DFT results

Q: What does r2SCAN+rVV10 give for La6AsSe3S2 (space group C2/m)?
A: The 5d orbital population per La atom (occupied states) is 2.1, the 4f orbital population per La atom (occupied states) is 0.2, the normalized first moment of the occupied La 4f projected density of states about EF is -2.38 eV, the 4s orbital population per As atom (occupied states) is 1.4, the normalized first moment of the occupied As 4s projected density of states about EF is -10.68 eV and the 4p orbital population per As atom (occupied states) is 3.7.

Q: What does DFT-r2SCAN give for lithium hydrogen phosphate (space group Pmn2_1)?
A: The me* is 0.57 m0.